[r²SCAN] NiSc2F10 (C2/m): D_calc = 3.00 g/cm^3, decomposition energy ΔE_d (compound minus competing phases) = 9 meV per atom, cohesive energy = 4.84 eV per atom